DFT results

PBEsol gives MgAl2HfO6 (space group P4/mmm) an average electron effective mass of 0.35 m0.

AM05 predicts that Y2Cl3 (space group C2/m, no. 12) (+3.6% biaxial strain in the (001) plane, other dimensions held) has an average electron effective mass of 2.32 m0.

RPBE predicts that InB2Sb2As (space group Imm2, no. 44) (remark: doubtful) has an average electron effective mass of 0.16 m0.

PBE gives ScAsO4 (space group I-4, no. 82) (remark: doubtful) an average electron effective mass of 1.15 m0.

WC gives In2GaAlO6 (space group R3) (+1.6% biaxial strain in the (0001) plane, other dimensions held) an average electron effective mass of 0.18 m0.

PBE gives MgCdZn2O4 (space group Pm, no. 6) (+0.8% biaxial strain in the (001) plane) an average electron effective mass of 0.17 m0.

PBE gives SnSiO4 (space group C2221, no. 20) an average electron effective mass of 0.58 m0.

revTPSS gives ZrSi3O8 (space group C2/m, no. 12) an average electron effective mass of 1.17 m0.